First-principles data

When a (110)-oriented surface of Ba3Ga2 (C2/c) (thickness t = 12.3 Å) is calculated with hybrid DFT (HSE06), the density of states within about 0.2 eV of the Fermi level is 0.673 states/eV per atom.

We ran vdW-DF2 on a (100)-oriented surface of NbTaW6 (Imm2) (thickness t = 7.9 Å) and found that its density of states within about 0.2 eV of the Fermi level is 0.938 states/eV per atom.

We ran hybrid DFT (HSE06) on chromium(III) nitride (I4/m) and found that its density of states within about 0.2 eV of the Fermi level is 0.460 states/eV per atom.

We ran BLYP on the (100) surface of CaNiSi3 (I4mm) (8.1 Å film) and found that its density of states within about 0.2 eV of the Fermi level is 0.414 states/eV per atom.

When the (110) surface of Pd2InGa (P4/mmm) (4.3 Å film) is calculated with DFT (r2SCAN), the density of states within about 0.2 eV of the Fermi level is 0.435 states/eV per atom.

We ran r2SCAN+D3(BJ)-ATM on the (010) surface of Ca2AlSi (Amm2) (15.5 Å film) and found that its density of states within about 0.2 eV of the Fermi level is 0.399 states/eV per atom.

When the (110) surface of Pd5Ag3 (Fmmm) (11.4 Å film) is calculated with TM, the density of states within about 0.2 eV of the Fermi level is 0.822 states/eV per atom.

When a (110)-oriented surface of NbTaTi3 (C2/m) (thickness t = 12.8 Å) is calculated with DFT (PBEsol), the density of states within about 0.2 eV of the Fermi level is 1.612 states/eV per atom.

When PdTa2 (Fmmm) is calculated with DFT (r2SCAN), the density of states within about 0.2 eV of the Fermi level is 0.750 states/eV per atom and the mean Fermi velocity is 4.671 10⁵ m/s.

When the (001) surface of Pt2Ni (I4/mmm) (11.0 Å film) is calculated with HSEsol, the density of states within about 0.2 eV of the Fermi level is 0.389 states/eV per atom, the spin polarisation near the Fermi level is -23.28 % and the largest spin moment on one atom is 1.330 μB.

We ran DFT-LDA on a (11-20)-oriented surface of Co3Mn3Si2 (R3m) (thickness t = 7.9 Å) and found that its density of states within about 0.2 eV of the Fermi level is 0.826 states/eV per atom, its spin polarisation near the Fermi level is -14.80 % and its largest spin moment on one atom is 4.009 μB.

When a (001)-oriented surface of LuSn2 (Cmcm) (thickness t = 4.3 Å) is calculated with r2SCAN+SOC, the density of states within about 0.2 eV of the Fermi level is 0.213 states/eV per atom.

We ran DFT (PBEsol) on a (110)-oriented surface of InSn2Zr (P4/mmm) (thickness t = 5.5 Å) (remark: doubtful) and found that its density of states within about 0.2 eV of the Fermi level is 0.822 states/eV per atom.

When a (010)-oriented surface of CoTi (Pnma) (thickness t = 10.2 Å) is calculated with DFT (r2SCAN), the density of states within about 0.2 eV of the Fermi level is 0.721 states/eV per atom.

We ran SOGGA on a (10-10)-oriented surface of Ge3Ir2Ti3 (P-62m) (thickness t = 18.3 Å) and found that its density of states within about 0.2 eV of the Fermi level is 0.774 states/eV per atom.

We ran hybrid DFT (HSE06) on a (001)-oriented surface of Cu2NiTi (P4/nmm) (thickness t = 10.4 Å) and found that its density of states within about 0.2 eV of the Fermi level is 0.400 states/eV per atom.